* O8SiZr3 in C2/m, keeping the Ti3SiO8 lattice: PBE mean nearest-neighbor separation 1.852 Å, ⟨d⟩ from the Zr site to its 6 NNs 2.024 Å
* LaCo5 in P6/mmm, on the lattice of LaPt5: PBEsol mean nearest-neighbor separation 2.750 Å, mean first-shell distance at the Co site 2.682 Å